RPBE predicts that neutral V_As in orthorhombic AlGaPAs (space group Pmm2, #25) (32 atoms/cell) (remark: doubtful: the moment doesn't fit the electron count, so bands are partly filled on this k-mesh) has a M_tot per cell of 0.808 Bohr magnetons and a maximum site-projected spin moment of 0.047 Bohr magnetons. PBEsol gives Zr substituting for Ta in Li2TaNbO6 (space group R3) (1 in 4) (remark: doubtful) a M_tot per cell of 0.999 Bohr magnetons and a maximum site-projected spin moment of 0.082 Bohr magnetons.